{"compound": "KIrSi", "space_group": "P4/nmm", "method": "r2SCAN", "lowest principal value of ρ_e-ph at 300 K from the r2SCAN functional [μΩ cm]": 23.30, "ratio of the largest to the smallest principal resistivity calculated with r2SCAN": 4.22, "phonon-limited resistivity at 77 K from the Ziman formula (r2SCAN) [μΩ cm]": 5.61, "r2SCAN phonon-limited TCR at 300 K [% per K]": 0.363, "Drude relaxation time at 300 K (r2SCAN) [fs]": 35.3, "r2SCAN plasma frequency [eV]": 2.11}
{"compound": "Ca2 In3 Sn3", "space_group": "R-3m, rhombohedral", "method": "r2SCAN", "lowest principal value of ρ_e-ph at 300 K from the r2SCAN functional [μΩ cm]": 19.25, "ratio of the largest to the smallest principal resistivity calculated with r2SCAN": 1.10, "phonon-limited resistivity at 77 K from the Ziman formula (r2SCAN) [μΩ cm]": 4.38, "r2SCAN phonon-limited TCR at 300 K [% per K]": 0.341, "Drude relaxation time at 300 K (r2SCAN) [fs]": 5.0, "r2SCAN plasma frequency [eV]": 7.04}
{"compound": "Sr2Rh2Zn", "space_group": "Immm", "method": "r2SCAN", "lowest principal value of ρ_e-ph at 300 K from the r2SCAN functional [μΩ cm]": 15.45, "ratio of the largest to the smallest principal resistivity calculated with r2SCAN": 2.12, "phonon-limited resistivity at 77 K from the Ziman formula (r2SCAN) [μΩ cm]": 4.05, "r2SCAN phonon-limited TCR at 300 K [% per K]": 0.343, "Drude relaxation time at 300 K (r2SCAN) [fs]": 18.0, "r2SCAN plasma frequency [eV]": 3.77}
{"compound": "Sr3Mg7Ga4", "space_group": "Immm", "method": "r2SCAN", "lowest principal value of ρ_e-ph at 300 K from the r2SCAN functional [μΩ cm]": 32.27, "ratio of the largest to the smallest principal resistivity calculated with r2SCAN": 2.15, "phonon-limited resistivity at 77 K from the Ziman formula (r2SCAN) [μΩ cm]": 6.82, "r2SCAN phonon-limited TCR at 300 K [% per K]": 0.356, "Drude relaxation time at 300 K (r2SCAN) [fs]": 10.2, "r2SCAN plasma frequency [eV]": 3.49}
{"compound": "Ca1 In2", "space_group": "P6_3/mmc, hexagonal", "method": "r2SCAN", "lowest principal value of ρ_e-ph at 300 K from the r2SCAN functional [μΩ cm]": 25.05}
{"compound": "Zr3GaO", "space_group": "Cmcm", "method": "r2SCAN", "lowest principal value of ρ_e-ph at 300 K from the r2SCAN functional [μΩ cm]": 21.83}
{"compound": "Pt1 Sc1 Zn1", "space_group": "Cmcm, orthorhombic", "method": "r2SCAN", "lowest principal value of ρ_e-ph at 300 K from the r2SCAN functional [μΩ cm]": 9.07}
{"compound": "Br1 N3 Pr4", "space_group": "P6_3/mmc, hexagonal", "method": "r2SCAN", "lowest principal value of ρ_e-ph at 300 K from the r2SCAN functional [μΩ cm]": 280.29}